DFT results

r2SCAN + T-matrix and Boltzmann transport gives a Ga substitutional on In in bixbyite In₂O₃ (S6-symmetric In site, neutral, 1e20 defects/cm³) (remark: this method missed its lab check) a lattice thermal conductivity at 300 K (with only the defect's mass change) of 13.2 W/(m K) and a lattice thermal conductivity at 300 K (with only the defect's force-constant change) of 13.2 W/(m K).
HISS predicts that V_O defect in amorphous InGaZnO₄ with a low density of 5.24 g/cm³ (mean over sites) (remark: a learned potential made the glass; not checked against measurements) has a lowest single-hop barrier (charge +2, the vacancy moves) of 0.78 eV.
r2SCAN+rVV10 predicts that a 3-atom W cluster on chlorinated monoclinic HfO2(-111), with 2.3 terminal Cl and 6.9 bridging Cl per nm² (lowest form found, including any reaction with the surface) (remark: this method missed its lab check; it reacts with the surface, and a lower structure may well be missing) has an energy per atom relative to the bulk metal of 3.50 eV and a binding energy per atom against free atoms (positive if bound) of 4.85 eV.
ωB97X-D3(BJ) predicts that the gas-phase formation of TiH(CH₃)Cl₂ and SiH₃SiH₂Cl from Ti(CH₃)Cl₃ and Si₂H₆ via ligand exchange has an activation entropy at 298 K and 1 bar (from separated reactants, singlet path) of -157.3 J/(mol K) and a zero-point contribution to the activation enthalpy (from separated reactants, singlet path) of 6.4 kJ/mol.
RPBE//r2SCAN+rVV10 gives the reaction Si-H* + AlMe3 → Si-AlMe2* + CH4 (ligand exchange on a hydrogen-ended surface) on Si(100)-(2×1)-H with singly H-terminated dimer atoms (1.18 nm² cell) (remark: not checked against measurements) an adsorption energy before reaction (negative if bound) of 0.22 eV, a reaction energy (from the separated reactants to the separated products) of -0.44 eV, a reaction energy (from the separated reactants to the adsorbed products, before desorption) of -0.22 eV and a desorption energy of the gaseous product of -0.22 eV.
optB88-vdW//r2SCAN+rVV10 predicts that the reaction PhPO3H2 → C6H6O3P* + H* (by C-H scission; PhPO3H2 = phenylphosphonic acid) on bare Mo(110) (1.12 nm² cell) (remark: not checked against measurements) has a reaction energy (from the separated reactants to the adsorbed products) of -3.65 eV.
transition-state theory on r2SCAN-D4//PBE0-D3(BJ) gives the gas-phase reaction HfEt4 → HfHEt3 + C2H4 (remark: not checked against measurements; the saddle lies below the separated products) a log10 of the high-pressure rate constant in s⁻¹ (200 °C) of -1.0, a log10 of the high-pressure rate constant in s⁻¹ (300 °C) of 1.3 and a log10 of the high-pressure rate constant in s⁻¹ (400 °C) of 3.0.
HSE gives a Fe substitutional on Al in α-Al₂O₃ (space group R-3c, rhombohedral) (net spin 4 μB at charge +1 and 5 μB at charge 0, in a metastable form at charge +1) (remark: the carrier changes its orbital on the way; such barriers missed their lab check, and real ones can be far lower) a Marcus capture barrier (hole capture at charge 0) of 0.01 eV.
optB88-vdW//rev-vdW-DF2 predicts that the CH₃CH₂OH* + F* → CH₃CH₂O* + HF* step on the (111) surface of Ir (remark: not checked against measurements) has a reaction energy (each species adsorbed separately) of 0.22 eV.
rev-vdW-DF2 predicts that the band of the Si-O stretch of OH bonded to Si (mixed with the bend of OH bonded to Si; motion of the slab's own bonds; the lower in wavenumber of 2 such; one mode per cell) at the reacting site after the step O-H* + MoOCl4 → O-MoOCl3* + HCl on α-cristobalite SiO₂(101) surface with 4.9 single silanol groups per nm² (1.6 nm² cell) (remark: the product may have lower forms) has a mean length of the stretching bonds of 1.645 Å.
RPBE gives an adsorbed tin cluster of 2 atoms on clean distorted cubic TaN(100) (lowest form found, unreacted with the surface) (remark: the same calculation in r2SCAN+rVV10 missed its lab check; a soft, vacancy-free slab, unlike the real crystal) a binding energy per atom against isolated adatoms (positive if bound) of 0.03 eV, an energy to detach one atom as an isolated adatom of 0.05 eV and a binding energy per atom against free atoms (positive if bound) of 2.69 eV.
HSE06 on r2SCAN geometries predicts that an O atom (bonded to 3 Ga; 2.43 Å from the defect) at an O vacancy holding two H (charge +2; as one H on metal and a hydroxyl; the missing O was bonded to 3 Ga; nearest metals Ga at 1.8 Å, Ga at 1.9 Å, Ga at 2.4 Å, Ga at 3.1 Å and Ga at 3.5 Å) in amorphous Ga₂O₃ (a-Ga₂O₃) (remark: such values missed their lab check; a learned potential made the glass) has a quadrupole coupling C_Q of ¹⁷O of 6.59 MHz.
r2SCAN+rVV10 on r2SCAN geometries predicts that one Na interstitial in porous carbon-doped oxide (SiCOH) with a methyl-to-Si ratio of 2/3 (charge +1, Fermi level at mid-gap, mean over cells' lowest sites) (remark: not checked against measurements; the glass is a bond-switching model) has a solution energy (against bulk Na) of -1.34 eV and a solution energy (against a free Na atom) of -2.47 eV.
transition-state theory with Eckart tunneling on r2SCAN-D4//ωB97X-D3(BJ) predicts that the gas-phase protolysis Pt(CH3)2(cod) + HCl → Pt(CH3)(cod)Cl + CH4 (cod: 1,5-cyclooctadiene) (remark: the same calculation in ωB97M-V missed its lab check on rates) has a log10 of the rate constant in cm³ molecule⁻¹ s⁻¹ (100 °C, high-pressure limit) of -17.9, a log10 of the rate constant in cm³ molecule⁻¹ s⁻¹ (200 °C, high-pressure limit) of -17.0, a log10 of the rate constant in cm³ molecule⁻¹ s⁻¹ (300 °C, high-pressure limit) of -16.4 and a log10 of the rate constant in cm³ molecule⁻¹ s⁻¹ (400 °C, high-pressure limit) of -16.0.
rev-vdW-DF2 predicts that adsorbed NO on the Al-terminated γ-TiAl(110) surface (remark: this method missed its lab check) has an adsorption energy (negative if bound) of -3.87 eV and a formation energy (against NH3(g), H2O(g) and H2(g)) of 0.35 eV.
PBE0-D3(BJ)//ωB97X-D3(BJ) predicts that the gas-phase dissociative electron attachment e⁻ + InH2(SMe) → InH2⁻ + SMe (remark: not checked against measurements) has a thermochemical threshold energy at 0 K of 1.72 eV.